r2SCAN+rVV10 predicts that NbS2F2 (P-1) has a phonon cutoff frequency of 598 1/cm, a highest LO phonon frequency at Γ of 594 1/cm, an average phonon frequency of 297 1/cm, a θ_D (from mean phonon frequency) of 570 K, a largest frequency gap in the phonon band structure of 57 1/cm and a ZPVE of 55.2 meV atom⁻¹.